First-principles data

orthorhombic YAgS<sub>2</sub> [Pnma] / DFT (r2SCAN) / distance to the next valence band 0.09 eV